First-principles data

MoZn2Al (space group P4/mmm, No. 123) by hybrid DFT (HSE06) → Debye temperature derived from elastic moduli 447.4 K
Li2InAlTe4 (space group I-4, No. 82) by HSE12 → Debye temperature derived from elastic moduli 185.3 K
MoAl2 (space group Cmmm, No. 65) by hybrid DFT (HSE06) → Debye temperature derived from elastic moduli 547.7 K
InBPAs (space group Pmm2) by PET-OMat-S (machine-learned potential) → Debye temperature derived from elastic moduli 281.5 K
In2ScAl2N5 (space group R3m, No. 160) by DFT (PBEsol) → Debye temperature derived from elastic moduli 494.5 K
Ga3Al2As2Sb3 (space group R3m, No. 160) by DFT (PBEsol) → Debye temperature derived from elastic moduli 293.9 K
CsLi2Bi (space group Pmmn, No. 59) by DFT (PBEsol) → Debye temperature derived from elastic moduli 148.7 K
Cu2CdSnS2Te2 (space group C2) by MACE-MPA-0 (machine-learned potential) → Debye temperature derived from elastic moduli 197.4 K
ordered Pt4Sn0.5Ge0.5 (space group C2/m, No. 12) by DFT (PBEsol) → Debye temperature derived from elastic moduli 237.9 K
PbCdSn2Te3Se (space group Pmmm, No. 47) by DFT (PBEsol) → Debye temperature derived from elastic moduli 196.9 K
PtNi3Al4 (space group Cmmm, No. 65) by DFT (PBEsol) → Debye temperature derived from elastic moduli 426.8 K
Al2B2P3As (space group P3m1) by DFT (PBEsol) → Debye temperature derived from elastic moduli 545.3 K
MgIrPtZn (space group F-43m, No. 216) by DFT (PBEsol) → Debye temperature derived from elastic moduli 325.8 K
carbon dioxide (CO2) (space group Pna21, No. 33) by DFT (r2SCAN) → Debye temperature derived from elastic moduli 1100 K [lab value: CO2 (solid, Pa-3): Debye temperature = 140 K (calorimetric, from low-temperature heat capacity)]
Li2BeSiTe4 (space group I-4, No. 82) by DFT (PBEsol) → Debye temperature derived from elastic moduli 199.6 K
cadmium oxide (CdO) (space group P63/mmc, No. 194) by DFT (r2SCAN) → Debye temperature derived from elastic moduli 256.9 K [lab value: CdO (NaCl structure, Fm-3m): Debye temperature = 255 K (diffraction, divalent-ion scattering factors, X-ray Debye-Waller factors)]
CsGaGeBrCl5 (space group P1, No. 1) by DFT (PBEsol) → Debye temperature derived from elastic moduli 135.4 K
Sr2Al3 (space group Fdd2, No. 43) by DFT (PBEsol) → Debye temperature derived from elastic moduli 299.2 K
Ga3BP4 (space group Amm2, No. 38) by PET-MAD-S 1.6 (machine-learned potential) → Debye temperature derived from elastic moduli 506.2 K
Zr2WIn (space group P4/mmm, No. 123) by hybrid DFT (HSE06) → Debye temperature derived from elastic moduli 283.5 K
Au2GaAlO4 (space group Pmma) by DFT (PBEsol) → Debye temperature derived from elastic moduli 381.5 K
CaZrBi2 (space group R-3m, No. 166) by DFT (PBEsol) → Debye temperature derived from elastic moduli 197.1 K
Ca4PdPtAu2P4 (space group Imm2, No. 44) by hybrid DFT (HSE06) → Debye temperature derived from elastic moduli 295.6 K
NbNiCu2 (space group P4mm, No. 99) by DFT (PBEsol) → Debye temperature derived from elastic moduli 354.8 K
Al3N2P (space group Imm2, No. 44) by PET-OMat-S (machine-learned potential) → Debye temperature derived from elastic moduli 743.8 K
LuSbO4 (space group P2/c, No. 13) by DFT (PBEsol) → Debye temperature derived from elastic moduli 383.7 K
ordered Mg0.2Zn0.8Se (space group I-4m2, No. 119) by DFT (PBEsol) → Debye temperature derived from elastic moduli 262.8 K
Sr2CdPAs (space group P21/m, No. 11) by MACE-MPA-0 (machine-learned potential) → Debye temperature derived from elastic moduli 210.6 K
WAlS4 (space group P21/c, No. 14) by PET-OMAD-S (machine-learned potential) → Debye temperature derived from elastic moduli 384.4 K
ordered Sr0.5Ca0.5Cl (space group R-3m, No. 166) by DFT (LDA) → Debye temperature derived from elastic moduli 156.9 K
ScAgCuZn (space group F-43m, No. 216) by DFT (PBEsol) → Debye temperature derived from elastic moduli 241.7 K
SnSi2Ge3 (space group Cm) by PET-OMAD-S (machine-learned potential) → Debye temperature derived from elastic moduli 318.2 K